{"compound": "CdMgC₂S₆", "space_group": "R3̄", "system": "-0.5% biaxial strain parallel to (0001)", "method": "DFT (r2SCAN)", "a-axis length [Å]": 5.910, "lattice parameter c [Å]": 18.99, "crystallographic density D_x [g/cm3]": 3.062, "mean NN distance [Å]": 1.891, "d_min(Mg–first shell) [Å]": 2.582, "maximum distance from Mg to its first-shell neighbors [Å]": 2.582}
{"compound": "ScInN2", "space_group": "P-3m1", "system": "+2.4% uniaxial strain along [0001]", "method": "DFT-PBE", "a-axis length [Å]": 3.254, "lattice parameter c [Å]": 16.31, "crystallographic density D_x [g/cm3]": 6.253, "mean NN distance [Å]": 2.309, "d_min(N–first shell) [Å]": 2.270, "maximum distance from N to its first-shell neighbors [Å]": 2.354}